## MoO3 (molybdenum oxide) [P63/m], (11-20)-oriented surface
r2SCAN+U results
surface energy: 0.32 J/m²

## Hf2ZrTi2Os5Ir5Al5 [I-4m2], (116) surface
r2SCAN results
surface energy: 2.88 J/m²